{"compound": "OH-terminated amorphous InGaZnO4 (6.9 OH nm⁻²)", "system": "band of the Si-O stretch of O bonded to Ga and Si (one mode per cell) at the reacting site after the step O-H* + Si2Cl6 → O-Si(SiCl3)Cl2* + HCl (SiCl3 = trichlorosilyl), 1.2 nm² cell", "method": "DFT (PBEsol)", "remark": "not checked against measurements; one small patch, and a learned potential made the glass; the product may have lower forms; rough, from few k-points", "infrared intensity (per cell, summed over both in-plane directions) [km/mol]": 460}
{"compound": "SiGe (F-43m) with a substitutional zinc concentration of 1.5×10²¹ cm⁻³ (6.25% of the germanium sublattice)", "system": "ordered alloy, periodic array of neutral dopants, at the undoped r2SCAN lattice, no spin-orbit coupling", "method": "TASK on r2SCAN geometries", "remark": "not checked against measurements", "shift of the valence band edge on doping (aligned at the host's cores) [eV]": 0.421, "spectral weight kept by the valence band edge [%]": 86, "share of the valence band edge on Zn [%]": 8.7, "shift of the conduction band edge on doping (aligned at the host's cores) [eV]": 0.179, "spectral weight kept by the conduction band edge [%]": 97, "share of the conduction band edge on Zn [%]": 2.1}
{"compound": "NiAl", "space_group": "Pm-3m", "system": "randomly placed Pd atoms on Ni sites, 25.0 per 100 lattice sites, or 50% of the Ni sites, atoms at rest, averaged over directions", "method": "PBEsol + Kubo-Greenwood", "residual resistivity [μΩ cm]": 3.5, "residual resistivity per defect concentration [μΩ cm per % of sites]": 0.14}
{"compound": "4H-SiC", "space_group": "P63mc, #186", "system": "defect pair of P incorporated on the Si sublattice and Cl incorporated on the C sublattice, 4H polytype, charge -1, spin 1/2, on the hexagonal site of C and the quasi-cubic site of Si, about C1 symmetry, nucleus: Si with 3 C at 1.83 to 1.84 Å and 1 Cl at 2.41 Å, with the most spin", "method": "DD-PBE0 on HSE06 geometries", "remark": "the isotropic part lacks core polarization", "isotropic ²⁹Si hyperfine coupling a [MHz]": -81.2, "axial ²⁹Si hyperfine coupling b (A∥ = a + 2b) [MHz]": -39.1}
{"compound": "monoclinic ZrO2", "space_group": "P21/c, #14", "system": "vanadium incorporated on the Zr sublattice, charge 0, spin 1/2, about C1 symmetry, nucleus: Zr with 7 O at 2.04 to 2.29 Å, 3.15 Å from the atom with the most spin", "method": "PBEsol on HSE06 geometries", "remark": "hardly checked against measurements for such a metal; the isotropic part is numerically unsure by about 3 MHz; the isotropic part lacks core polarization", "isotropic ⁹¹Zr hyperfine coupling a [MHz]": -17.5}
{"compound": "hexagonal GaN", "system": "defect pair of Zn incorporated on the Ga sublattice and Al incorporated on the Ga sublattice, net spin 1 μB at charge 0 and 0 μB at charge -1", "method": "hybrid DFT (HSE06)", "transition level above valence band (0/-1) [eV]": 0.33, "transition level below conduction band (0/-1) [eV]": 2.89}
{"compound": "Si-I", "system": "defect pair of Fe at an interstitial site and substitutional Au, charge 0, spin 3/2, about Cs symmetry, nucleus: Si with 4 Si at 2.34 to 2.40 Å and 1 Fe at 2.61 Å, 2.61 Å from the atom with the most spin", "method": "DD-PBE0 on HSE06 geometries", "net spin on the atom (in its Voronoi cell) [electrons]": 0.041}
{"compound": "a-In-Zn-O (cation ratio In:Zn = 5:1)", "system": "O atom (bonded to 4 In; 3.28 Å from the defect) at interstitial H (charge -1; as H on metal; nearest metals In at 1.7 Å, In at 2.5 Å, In at 3.1 Å, In at 3.3 Å and In at 3.4 Å)", "method": "HSE06 on r2SCAN geometries", "remark": "such values missed their lab check; a learned potential made the glass; usually not the lowest form at this charge; includes a lasting rearrangement of the glass", "quadrupole coupling C_Q of ¹⁷O [MHz]": 1.71}
{"compound": "homogeneous gas reaction ZrF4 + SiCl3 → ZrF3 + SiCl3F (abstraction route)", "method": "transition-state theory with Eckart tunneling on ωB97M-V//ωB97X-D3(BJ)", "remark": "not checked against measurements", "log10 of the rate constant in cm³ molecule⁻¹ s⁻¹ (100 °C, high-pressure limit)": -17.1, "log10 of the rate constant in cm³ molecule⁻¹ s⁻¹ (200 °C, high-pressure limit)": -16.6, "log10 of the rate constant in cm³ molecule⁻¹ s⁻¹ (300 °C, high-pressure limit)": -16.2, "log10 of the rate constant in cm³ molecule⁻¹ s⁻¹ (400 °C, high-pressure limit)": -15.9}
{"compound": "shorted capacitor of polar (Pca21) Hf0.5Zr0.5O2 (001) on Ti-ended TiN(111) and under Nb-ended NbN(111)", "system": "8 cation planes thick, ordered alloy, rock-salt TiN and rock-salt NbN strained to fit the film, abrupt single-domain model, polarization counted from cubic fluorite, polarized toward the top interface, at the interface that the polarization points away from", "method": "r2SCAN+rVV10", "remark": "not checked against measurements; an electrode reconstructed", "areal density of contacts from the film's O to the electrode's Ti [per nm²]": 22.7, "shortest length of contacts from the film's O to the electrode's Ti [Å]": 2.07, "mean length of contacts from the film's O to the electrode's Ti [Å]": 2.16, "areal density of contacts from the film's Zr to the electrode's Ti [per nm²]": 13.9, "shortest length of contacts from the film's Zr to the electrode's Ti [Å]": 2.90, "mean length of contacts from the film's Zr to the electrode's Ti [Å]": 3.46}
{"compound": "reaction Rh(cod)(Cp)* → Rh(cyclo[CCH2CH2CHCHCH2CH2CH])(Cp)* + H* on Rh(211) precovered with 7.9 NH per nm²", "system": "1.78 nm² cell, cod: 1,5-cyclooctadiene", "method": "rev-vdW-DF2", "remark": "this method missed its lab check on clean surfaces' barriers", "activation barrier from the adsorbed reactant [eV]": 1.36, "energy of the transition state relative to the gas-phase reactant [eV]": 0.34}
{"compound": "amorphous indium gallium zinc oxide with an atomic ratio of In:Ga:Zn = 1:1:4", "system": "In atom (with a share of the trapped electrons; neighbours O at 2.11, 2.12 and 2.12 Å; nearest metal In at 2.80 Å; 1.77 Å from the defect) at an O vacancy with one H 3.6 Å away (charge -1; as H on metal; the missing O was bonded to 2 In and 2 Zn; the metals nearest to the vacant site are In at 1.8 Å, In at 2.1 Å, Zn at 2.3 Å, Zn at 2.4 Å and In at 3.5 Å)", "method": "r2SCAN ΔSCF", "remark": "not checked against measurements; a learned potential made the glass; it may ionize in a larger cell; metals trap two of the electrons, and in HSE06 such forms are almost never as stable as charge +1; without the cell's charged background, about 0.2 eV higher per unit of positive charge", "core-level In 3d binding-energy shift (relative to its element's mean in the defect-free film) [eV]": -0.85}